Calculated properties

[DFT-LDA] Sn3GeO4 (space group Cm) (remark: doubtful: it includes the strain energy of another functional's geometry): heat of formation = -1.21 eV per atom
[GGA-PBE] orthorhombic TiNiSi (space group Pnma), under uniaxial strain of +1.5% in the [010] direction: distance from silicon to the furthest atom in its first coordination sphere = 2.652 Å, average strain perpendicular to the loading direction = -0.459 %
[rev-vdW-DF2] hexagonal Co2Ge (space group P63/mmc), at 5 GPa: near-Fermi-level density of states (DOS, window half-width ≈ 0.2 eV) = 1.038 states/eV per atom
[DFT-LDA] Cu3Au-type MnPt3, P = 6 GPa: total magnetic moment per atom = 1.03 μB per atom [lab value: MnPt3 (Cu3Au type, Pm-3m) at ambient pressure: saturation moment per atom = 1.01 μB (0 K, ordered state)]
[CHGNet 0.3.0 (machine-learned potential)] Hf2TiVN4 (space group P4mm): volume = 10.6 Å³ per atom
[EAM (force field)] WMo (space group Amm2), under uniaxial strain of +0.75% in the [010] direction: energy relative to the unstrained structure = 1.053 meV per atom, uniaxial stress (tension positive) = 2.830 GPa
[GGA-PBEsol] FeNi (space group P4/mmm), on the lattice of FePt: near-Fermi-level density of states (DOS, window half-width ≈ 0.2 eV) = 0.881 states/eV per atom, spin polarization near the Fermi level = -57.94 %, largest single-site spin moment (m_max) = 2.868 μ_B [lab value: unstrained Fe0.5Ni0.5 (alloy, Fm-3m): ordered moment = 2.6 μB (for Fe, neutron diffraction and magnetometry)]
[DFT-LDA] ScAgC2 (space group P4/nmm), P = 4 GPa: calculated energy band gap = 0.00 eV
[r²SCAN] YTi2Ga2Sb (space group P4mm), P = 2 GPa: calculated energy band gap = 0.00 eV
[PBE0@PBE] AgLuO2 (space group R-3m): calculated energy band gap = 3.00 eV
[DFT-LDA] ZnAl2P2I2 (space group R3m): heat of formation = -0.34 eV per atom
[PET-MAD-S 1.6 (machine-learned potential)] GeSiCSn (space group Cm), -1.5% biaxial strain in the (001) plane: energy relative to the unstrained structure = 4.486 meV per atom, mean biaxial stress (tension positive) = -2.696 GPa